Simulation summary

formula & space group & functional & result \\
\hline
RhGeTe & P2_1/c & DFT (r2SCAN) & crystallographic density D_x 8.34 g/cm^3; cohesive energy of the solid 4.38 eV/atom \\
GdRh2S & P4mm & DFT (r2SCAN) & crystallographic density D_x 9.19 g/cm^3; decomposition energy ΔE_d (compound minus competing phases) 161 meV atom⁻¹; cohesive energy of the solid 5.47 eV/atom; electronic density of states at the Fermi level N(E_F) 0.38 per eV per atom \\